Computed values

crystal	space group	case	method	E_vac − E_CBM [eV]
RbInS₂	I-42d, tetragonal	(110) surface plane, 10.4 Å film	DFT (LDA)	3.41